Within r²SCAN+U, hematophanite-type Fe3Pb4O8Br is found to have a volume of 15 Å^3/atom.
Ni2Si7P7 in C2 was studied in DFT-PBE, where its volume equals 18 Å^3/atom.
Within DFT-r2SCAN, Bi2Pb3Te6 in R-3m is found to have a volume of 35 Å^3/atom.
Mg2KPCl2 in P-3m1 was studied in r²SCAN+rVV10, where its volume equals 26 Å^3/atom.